DFT results

Task: estimate the LAK result for interstitial F in a stack of monoclinic HfO2(010) between TiN(001) electrodes with 7.5 more O per nm² (2.4 Å inside the electrode from interface 1, 9.4×10¹³ per cm²) (remark: one site in one model; the defect moves or rebonds away from this site; includes a wider rearrangement of the stack; not checked against measurements).
Answer: E_f at the electrode's E_F (F2 molecule reference) -1.12 eV